{"compound": "cyclo[C(CH3)(SiH3)CHCHCHCH]* on ZrSi2(021), Si termination, indexed with c < a < b", "method": "optB88-vdW//rev-vdW-DF2", "remark": "the same calculation in rev-vdW-DF2 missed its lab check", "chemisorption or physisorption energy (negative if bound) [eV]": -1.18, "energy of formation from CH4(g), SiH4(g) and H2(g) [eV]": 5.40}
{"compound": "reaction Mo(CH2CHCH2)Cp(CO)2* → Mo(CH2CCH2)Cp(CO)2* + H* on Mo(321) precovered with 10.8 NH per nm²", "system": "1.67 nm² cell", "method": "rev-vdW-DF2", "remark": "this method missed its lab check on clean surfaces' barriers; an adsorbed state may be short-lived; it may split as it lands", "activation energy from the adsorbed reactant [eV]": 1.11}
{"compound": "monoclinic hafnium oxide", "system": "La replacing Hf paired with Ta replacing Hf, charge -1, spin 1/2, about C1 symmetry, nucleus: O with 3 Hf at 2.07 to 2.34 Å, 1 Ta at 2.25 Å and 1 O at 2.38 Å, 2.25 Å from the atom with the most spin", "method": "r2SCAN on HSE06 geometries", "remark": "the sign means little, as η is near 1", "¹⁷O quadrupolar coupling constant C_Q [MHz]": 1.37}
{"compound": "hydroxylated α-Al2O3(0001), with 15.3 bridging OH per nm²", "system": "reaction O-H* + AlMe2Cl → O-AlMe2* + HCl (first ligand exchange), 1.37 nm² cell", "method": "HSE06-D3(BJ)//r2SCAN+rVV10", "remark": "the saddle may be that of another motion", "computed thin-slab band gap including surface states at the transition state [eV]": 5.06}